Computed values

We ran DD-PBE0 on HSE06 geometries on C on O's site next to Hf on Zr's site in monoclinic ZrO2 in P21/c (charge +3, spin 1/2, on the O site with 3 Zr at a mean 2.09 Å, about C1 symmetry, nucleus: Zr with 6 O at 2.06 to 2.21 Å and 1 C at 2.33 Å, 2.33 Å from the atom with the most spin) and found that its quadrupole coupling eQVzz/h of ⁹¹Zr is 38.3 MHz and its net spin on the atom (in its Voronoi cell) is 0.113 electrons.